Calculated properties

DFT (PBE) gives a (010)-oriented surface of orthorhombic GeNiPdSi (space group Pmc2_1) (thickness t = 12.1 Å) a specific surface energy of 1.41 J m⁻².
r2SCAN meta-GGA gives a (001)-oriented surface of monoclinic intermetallic Ni3Sn4 (space group C2/m) (thickness t = 5.0 Å) a specific surface energy of 0.92 J m⁻².
r2SCAN meta-GGA predicts that a (001)-oriented surface of epsilon-iron monosilicide (space group P2_13) (thickness t = 6.7 Å) (remark: doubtful) has a specific surface energy of 2.72 J m⁻².
r2SCAN meta-GGA predicts that a (010)-oriented surface of monoclinic ordered Sb2Se0.5Te2.5 (space group C2/m) (thickness t = 8.5 Å) (remark: doubtful: it includes the strain energy of another functional's geometry) has a specific surface energy of 0.25 J m⁻².
DFT (PBE) predicts that a (100)-oriented surface of orthorhombic PtNiSi2 (platinum nickel silicide) (space group Pmn2_1) (thickness t = 5.3 Å) has a specific surface energy of 1.54 J m⁻².
SevenNet-0 (machine-learned potential) predicts that a (001)-oriented surface of rutile-type zirconia (thickness t = 8.1 Å) has a specific surface energy of 1.69 J m⁻². In the lab, ZrO2 (monoclinic, P21/c) shows a mean surface energy of 1.9 J/m² (surface enthalpy, derived from experimental data).
DFT (PBE) predicts that a (100)-oriented surface of tetragonal LaO8Si2Ta (space group I-4m2) (thickness t = 6.9 Å) (remark: doubtful: it includes the strain energy of another functional's geometry) has a specific surface energy of 0.38 J m⁻².
PET-MAD-S 1.6 (machine-learned potential) gives a (110)-oriented surface of rocksalt magnesium selenide (thickness t = 7.8 Å) a specific surface energy of 0.79 J m⁻².
optB86b-vdW gives the (11-20) surface of Si2CGe (space group P3m1) (3.5 Å film) (remark: doubtful: it includes the strain energy of another functional's geometry) a specific surface energy of 0.90 J m⁻².
DFT-LDA predicts that a (11-20)-oriented surface of rhombohedral ordered AlP0.2As0.6Sb0.2 (space group R3m) (thickness t = 6.0 Å) has a specific surface energy of 0.87 J m⁻².
PBE+D3(BJ)+U predicts that a (110)-oriented surface of B3 zinc oxide (thickness t = 4.9 Å) (remark: doubtful: it includes the strain energy of another functional's geometry) has a specific surface energy of 1.23 J m⁻².
DFT (PBE) gives a (10-10)-oriented surface of rhombohedral CHf2O (space group R-3m) (thickness t = 3.7 Å) (remark: doubtful: it includes the strain energy of another functional's geometry) a specific surface energy of 2.44 J m⁻².